{"formula": "gaseous Ru(C2H4)(CO)4⁻", "case": "doublet, in loosely held pieces, anion of: tetracarbonyl(ethylene)ruthenium", "xc": "ωB97X-D3(BJ)", "net Hirshfeld charge on the Ru atom [e]": 0.08, "integrated spin density on the Ru atom (Hirshfeld partitioning)": 0.29}